DFT results

We ran PBE+D3(BJ) on Na$_{4}$Li$_{2}$CdBr$_{8}$ (I4/mmm) (remark: doubtful: it includes the strain energy of another functional's geometry) and found that its formation energy is -1.61 eV/atom.